- cubic Y2O3 (Ia-3), Fe on Y's site, charge 0, spin 5/2, on the Y site with 6 O at a mean 2.28 Å, about S6 symmetry, nucleus: Y with 6 O at 2.24 to 2.34 Å, 3.97 Å from the atom with the most spin, mean of 6 alike: HSE06 (remark: hardly checked against measurements for such a metal; the isotropic part lacks core polarization) ⁸⁹Y isotropic hyperfine coupling constant -0.49 MHz, A$_{dip}$(⁸⁹Y) (A∥ = A$_{iso}$ + 2A_dip) -0.11 MHz